DFT results

| formula | space group | case | theory | result |
|---|---|---|---|---|
| alpha-SnS | Pnma, No. 62 | -3% biaxial strain in the (001) plane | HSE06 hybrid DFT | lowest optical phonon at the zone centre (negative if imaginary) 43.05 cm⁻¹ |
| K2TiNbO6 | Fm-3m | - | r2SCAN meta-GGA | formation energy -2.61 eV per atom |